| Formula | Symmetry | Case | Theory | out-of-plane strain normal to (0001) [%] |
|---|---|---|---|---|
| Ge3N4 | P31c | +2% biaxial strain in the (0001) plane | r2SCAN | -1.166 |
| Ga₇InP₈ | P3m1 | ε_biax = +1% in the (0001) plane | LDA | -0.395 |
| Sb₂TeSe | P3m1 | ε_biax = -1% in the (0001) plane | PBE+D3(BJ) | 1.137 |
| Zn₄MgO₅ | P3m1 | ε_biax = +0.5% in the (0001) plane | PBEsol | -0.532 |
| In2SeS | P-6m2 | -0.75% biaxial strain in the (0001) plane | PBE+D3(BJ) | 0.516 |
| Mo₂Ti₂C₃ | R3m | ε_biax = -1% in the (0001) plane | PBEsol | 0.609 |
| ZnTe | P6₄22 | ε_biax = +2.25% in the (0001) plane | PBEsol | -1.925 |
| Cd₄SSe₂Te | P3m1 | ε_biax = -1% in the (0001) plane | PBEsol | 0.954 |
| MoW₂Ta₂N₅ | P3m1 | ε_biax = +2.4% in the (0001) plane | PBEsol | -1.395 |
| WSSe | P-6m2 | ε_biax = +2.4% in the (0001) plane | PBE+D3(BJ) | -0.886 |
| MoSTe | P3m1 | +1% biaxial strain in the (0001) plane | rVV10 | -0.494 |
| AlGaInScO₆ | R3 | ε_biax = +1.5% in the (0001) plane | PBE | -1.089 |